crystal & symmetry & system & functional & remark & result \\
\hline
cluster of 5 Sb atoms on the 2×1-reconstructed Si(100) surface with one H adsorbed on each dimer atom & - & - & r²SCAN+rVV10 & this method missed its lab check; reactions weren't searched for, so a lower one may exist & energy of the surface-bond-breaking configuration relative to the lowest-energy intact configuration -0.05 eV \\
amorphous indium gallium zinc oxide with an atomic ratio of In:Ga:Zn = 2:3:1 & - & O atom (neighbours Ga at 1.86 Å (which has 4 O), Zn at 1.88 Å (4 O), In at 2.10 Å (6 O)), quenched sample no. 8, free of defects & r2SCAN & not checked against measurements; a learned potential made the glass & initial-state O 1s core-level binding energy shift relative to the O average in the defect-free film -0.19 eV \\
SiGe:V (F-43m, N_V = 3.7×10²⁰ cm⁻³, 1.56% of Ge sites) & - & chemically ordered alloy, periodic neutral impurities, r2SCAN lattice of the undoped host, spin-orbit coupling neglected & r2SCAN & not checked against measurements & majority-spin V d level centre in the valence band, measured from the valence-band maximum -0.34 eV; bottom of the majority-spin V d level in the valence band (above the valence band edge) -0.45 eV; maximum energy of the majority-spin V d level in the valence band, relative to the valence band maximum -0.18 eV; filling of the valence-band majority-spin V d level 99 %; share on V of the majority-spin V d level in the valence band 62 % \\
monoclinic gallium oxide & - & H$_{i}$–Li$_{Ga}$ complex, 4-fold O-coordinated Ga site, mean distance 1.84 Å, total magnetic moment 1 μB for q = 0 and 0 μB for q = -1 & HISS & this method missed its lab check & transition level ε(-/0) measured from the VBM 1.95 eV; transition level ε(-/0) measured down from the CBM 3.44 eV \\
α-cristobalite SiO$_{2}$(101) slab bearing 4.9 single silanols (≡Si-OH) per square nanometer of surface & - & band of the Hf-O stretch of O bonded to C and Hf (mixed with the Hf-C stretch of CH3 bonded to Hf; one mode per cell) at the reacting site after the step O-H* + Hf(MeCp)2Me(OMe) → O-Hf(MeCp)Me(OMe)* + MeCpH, 1.6 nm² surface cell & r²SCAN+rVV10 & the product may have lower forms & average length of the bonds undergoing the stretching vibration 1.949 Å; k$_{∥}$ (Cartesian, interatomic, along the bond) 19.6 eV/Å²; assigned motion's contribution to the vibrational band 61 % \\
am-InGaZnO$_{4}$ with a surface OH concentration of 6.9 per nm² & - & Zn atom (bonded to 3 O of the surface) of the adsorbed product of the step O-H* + O-ZnEt* → (O)2Zn* + C2H6 (earlier: ZnEt2 binds at O-H and loses Et as C2H6), at a coverage of 0.86/nm² & r²SCAN on r²SCAN+rVV10 geometries & one small patch, and a learned potential made the glass; the surface is metastable, as it has a lower form; the product may have lower forms & atoms-in-molecules (AIM) charge on Zn in the ground state 1.25 e; net Bader charge of the core-ionized zinc atom, core-hole charge included 1.81 e; screening electrons gained by the adsorbate with the core hole (Bader count, which overstates charge transfer) 0.44 \\
amorphous ternary oxide containing gallium and zinc in a mole ratio of 5 to 1 & - & O atom (bonded to 3 Ga; 2.64 Å from the defect) at an O vacancy (charge +2; the missing O was bonded to 3 Ga; nearest metals Ga at 1.8 Å, Ga at 1.9 Å, Ga at 2.6 Å, Ga at 3.2 Å and Ga at 3.3 Å) & HSE06 on r²SCAN geometries & such values missed their lab check; a learned potential made the glass; includes a lasting rearrangement of the glass & ¹⁷O quadrupolar coupling constant C_Q 5.90 MHz \\
amorphous ternary oxide containing gallium and zinc in a mole ratio of 1 to 5 & - & O atom (of a hydroxyl; neighbours Zn at 1.94 Å (which has 4 O), Zn at 2.05 Å (4 O), Zn at 2.07 Å (4 O); H at 1.003 Å; 1.0 Å from the defect) at interstitial H (charge +1; as a hydroxyl; nearest metals Zn at 2.4 Å, Zn at 2.4 Å, Zn at 2.6 Å, Zn at 2.8 Å and Zn at 2.8 Å) & LAK with a full core hole on r²SCAN geometries & such values missed their lab check; a learned potential made the glass; includes a lasting rearrangement of the glass & ΔE$_{onset}$ (O K-edge XAS, relative to the same atom without the defect) 1.92 eV; O K-edge NEXAFS centroid shift referenced to the same atom without the defect 0.96 eV \\
WF$_{6}$ adsorbed on GaN(10$\bar{1}$0), with one F on each top Ga and one H on each top N & - & 1.01 intact molecules per nm² & RPBE-D3//r²SCAN+rVV10 & not checked against measurements & adsorption energy (negative if bound) -0.42 eV \\
amorphous ternary oxide containing indium and gallium in a mole ratio of 1 to 5 & - & O atom (of a hydroxyl; neighbours Ga at 1.88 Å (which has 4 O), Ga at 1.89 Å (5 O); H at 1.043 Å; 1.04 Å from the defect) at interstitial H (charge +1; as a hydroxyl; nearest metals Ga at 2.3 Å, Ga at 2.6 Å, Ga at 2.8 Å, Ga at 2.8 Å and Ga at 2.8 Å) & r²SCAN with half a core hole & such values missed their lab check; a learned potential made the glass & ΔE$_{onset}$ (O K-edge XAS, relative to the same atom without the defect) 2.11 eV; O K-edge NEXAFS centroid shift referenced to the same atom without the defect 1.51 eV \\
ruthenium aluminide (RuAl) & Pm$\bar{3}$m, #221 & vacancy-mediated migration of Hf, from substitutional Hf on the Ru sublattice plus an Ru vacancy, the most stable pair having Hf on an Al site & RPBE on r²SCAN geometries & the same calculation in r2SCAN missed its lab check; an upper bound & E$_{a}$ for diffusion at constant c$_{v}$ 2.03 eV \\
interstitial Ca impurity in a-Si:H with hydrogen concentration of 10 at.% & - & defect charge +2, E$_{F}$ at mid-gap, mean over cells (lowest-energy site in each) & r²SCAN+rVV10 on r²SCAN geometries & not checked against measurements; a learned potential made the glass; the glass settled further in some cells & E$_{sol}$ (ref. bulk Ca) -1.52 eV; solution energy relative to a free Ca atom -3.75 eV \\
reaction AlH2(Cp)* → AlH2* + (Cp)* on Al-terminated NiAl(100) & - & - & harmonic transition-state theory on r²SCAN+rVV10//rev-vdW-DF2 & the same calculation in rev-vdW-DF2 missed its lab check on barriers; an adsorbate's ring lies on the surface, and has nearly left its metal; the barrier may be far too high, as the top wasn't joined to the reactant; no saddle, as the path falls straight to the products & log10 of the forward rate constant in s⁻¹ at 200 °C 8.7; log10 of the forward rate constant in s⁻¹ at 300 °C 9.6; log10 of the forward rate constant in s⁻¹ at 400 °C 10.3 \\
bare Cu2O(111) & - & reaction Cu* + HCl(g) + NH3(g) → Cu vacancy holding 1 H + CuCl(NH3)(g) at a top Cu atom (originally bonded to 1 O), 1.24 nm² cell & r²SCAN+rVV10 & not checked against measurements; its electronic state is in doubt & overall reaction energy per atom removed -0.42 eV \\
monoclinic hafnium oxide & - & Nb$_{Hf}$–Ca$_{Hf}$ complex, charge 0, spin 1/2, about C1 symmetry, nucleus: Ca with 7 O at 2.21 to 2.40 Å, part of the defect, 2.27 Å from the atom with the most spin & HSE06 & this charge is never the stable one; the isotropic part lacks core polarization & isotropic hyperfine coupling constant a$_{iso}$ of ⁴³Ca 1.03 MHz; anisotropic ⁴³Ca hyperfine constant b (A∥ = a + 2b) -0.49 MHz \\
polar orthorhombic (Pca21) ZrO2 with Ge on 3.12% of the cation sites and Sn on 3.12% of the cation sites & - & stress-free, one quasi-random Zr30GeSnO64 cell & r²SCAN+rVV10 & - & mean BEC of Ge 4.45 e; mean BEC of Zr 5.36 e; mean BEC of Sn 4.59 e; mean BEC of O -2.65 e \\